| Compound | Space group | Theory | Remark | Energy of mixing from NaAlSi2O6 and NaGaSi2O6 in the C2/c structure [meV/atom] |
|---|---|---|---|---|
| Na2AlGaSi4O12 | C2 | PBEsol+D3(BJ) | doubtful: it includes the strain energy of another functional's geometry | 0.173 |